Computed values

## Chevrel-phase Mo$_{3}$S$_{4}$, at the r2SCAN equilibrium geometry
r2SCAN + Boltzmann transport with a constant relaxation time results
remark: this method missed its lab check on Hall coefficients for a constant mean free path; the mean Hall coefficient's sign depends on the scattering that is assumed
ordinary weak-field Hall coefficient at 295 K (negative if electron-like) (field along a): -2.89 ×10⁻¹⁰ m³/C
ordinary weak-field Hall coefficient at 295 K (negative if electron-like) (field along c): 12.2 ×10⁻¹⁰ m³/C
ordinary weak-field Hall coefficient at 295 K (negative if electron-like) (averaged over directions): 2.13 ×10⁻¹⁰ m³/C

## bare Ru(0001) surface, reaction HfCp(NMe2)3 → Hf(C5H5)(NMe2)2* + NMe2* (HfCp(NMe2)3 = (cyclopentadienyl)tris(dimethylamido)hafnium) at a full inhibitor layer of diethyl sulfide (bound by Et2S → C2H5S* + C2H5*; 2.5 per nm²), A = 1.57 nm², P = 10 Pa
transition-state theory on rev-vdW-DF2//r2SCAN+rVV10 results
remark: not checked against measurements; from a constrained structure, not a true saddle; the inhibitors move aside, over an unknown barrier; the product can fall back, so it assumes a further step that takes 1 s; with estimated vibrations
log10 of the net rate per site in s⁻¹, ignoring competing reactions (150 °C): -37.6
log10 of the net rate per site in s⁻¹, ignoring competing reactions (250 °C): -34.4
log10 of the net rate per site in s⁻¹, ignoring competing reactions (350 °C): -32.1

## amorphous SiO$_{2}$ surface at a coverage of 4.1 OH per nm², Hf atom (in C2H6HfO2; bonded to 2 O, and to 3 O of the surface) of the adsorbed product of the step O-H* + O-Hf(OMe)3* → (O)2Hf(OMe)2* + MeOH (earlier: Hf(OMe)4 monomer binds at O-H and loses OMe as MeOH), surface coverage 0.69 nm⁻²
HSE06 ΔSCF on r2SCAN+rVV10 geometries results
remark: not checked against measurements; one small patch, and a learned potential made the glass; the surface is metastable, as it has a lower form; the product may have lower forms; less sure for a transition metal in a compound
core-level Hf 4f7/2 binding-energy shift (relative to Hf bonded to 4 O in gaseous Hf(OMe)4): 0.98 eV

## vacant O site in amorphous In$_{2}$O$_{3}$, realization no. 4 of the 180-atom cell, electron chemical potential at the CBM, atomic reference ½O$_{2}$
DFT (r2SCAN) results
remark: a learned potential made the glass; not checked against measurements
lowest formation energy plus long-range migration barrier (charge +2): 1.99 eV

## wurtzite Al0.75Sc0.25N with Ga on 8.33% of the cation sites, (0001) film at +1% biaxial strain, one quasi-random Al32Sc12Ga4N48 cell, uniform polarization reversal through the layered hexagonal structure
r2SCAN+rVV10 results
remark: this method missed its lab check; real films switch at far lower fields
intrinsic coercive field from the path's steepest slope (forward): 24.0 MV/cm
intrinsic coercive field from the path's steepest slope (backward): 23.3 MV/cm

## Mo(CH3NCH2)(N(CH3)2) adsorbed on Si-terminated tetragonal MoSi2(112)
RPBE//rev-vdW-DF2 results
remark: the same calculation in rev-vdW-DF2 missed its lab check
formation energy (against Mo(s), CH4(g), NH3(g) and H2(g)): 4.01 eV

## monoclinic Hf$_{0.5}$Zr$_{0.5}$O$_{2}$, space group P21/c, with Lu on 12.5% and Nb on 12.5% of cation sites, zero pressure, one Hf$_{12}$Zr$_{12}$Lu$_{4}$Nb$_{4}$O$_{64}$ SQS
HSE06 on r2SCAN+rVV10 geometries results
remark: not checked against measurements
computed band gap (counting any defect levels): 4.35 eV

## substitutional Cl at one Se site next to a vacant Se site in the same Se plane of freestanding single-layer 2H-WSe$_{2}$
hybrid DFT (HSE06) results
remark: such sites, shapes and spins missed their lab check
net spin moment (charge -1): 0.0 μB
distance from the Cl atom to its nearest neighbour, W (charge -1): 2.50 Å
Bader charge of the Cl atom (charge -1): -0.61 e